Simulation summary

* Pt2SiGe (space group Pmc21): MACE-MPA-0 (machine-learned potential) formation energy -0.57 eV/atom
* ScInGe2O7 (space group C2): WC hole mass (harmonic mean over directions) 1.342 m_e
* GeS2 (space group P42/nmc), sheet, 4 layers: HSE06@PBE electron affinity 4.10 eV
* TaNbC2 (space group P-6m2), (11-20) surface, 6.1 Å film: RPBE (remark: doubtful: it includes the strain energy of another functional's geometry) surface energy 2.45 J/m2